DFT results

GeO(SO₄) [C2/c, no. 15], F substitutional on O (FO) by the study of a defect in HSE06 (with r2SCAN's lattice and size correction) -> dopant donor level below the conduction-band bottom, by HSE06 2.05 eV, defect's acceptor level by HSE06, above the valence-band top 3.58 eV, defect's deepest level by HSE06, from the nearer band edge 2.05 eV
Cs₂MgTiO₄ [Pca2₁, no. 29], Ba substitutional on Cs (BaCs) by the study of a defect in HSE06 (with r2SCAN+rVV10's lattice and size correction) -> dopant donor level below the conduction-band bottom, by HSE06 0.66 eV, defect's deepest level by HSE06, from the nearer band edge 0.66 eV
fergusonite-type neodymium tantalate, F substitutional on O (FO) by the study of a defect in HSE06 (on r2SCAN's structures) (remark: 4f levels left out) -> dopant donor level below the conduction-band bottom, by HSE06 0.89 eV, defect's acceptor level by HSE06, above the valence-band top 4.95 eV
AcTaO₄ [I4₁/a, no. 88], W substitutional on Ta (WTa) by the study of a defect in HSE06 (on r2SCAN's structures) -> dopant donor level below the conduction-band bottom, by HSE06 2.20 eV, defect's acceptor level by HSE06, above the valence-band top 5.47 eV, defect's deepest level by HSE06, from the nearer band edge 2.20 eV
CaSn(BO₃)₂ [R3̄, no. 148], F substitutional on O (FO) by the study of a defect in HSE06 (on r2SCAN's structures) -> dopant donor level below the conduction-band bottom, by HSE06 1.49 eV, defect's acceptor level by HSE06, above the valence-band top 4.39 eV, defect's deepest level by HSE06, from the nearer band edge 1.49 eV
Na₂MgSnSi₄O₁₂ [C2, no. 5], F substitutional on O (FO) by the study of a defect in HSE06 (on r2SCAN's structures) -> dopant donor level below the conduction-band bottom, by HSE06 1.44 eV, defect's acceptor level by HSE06, above the valence-band top 4.24 eV, defect's deepest level by HSE06, from the nearer band edge 1.44 eV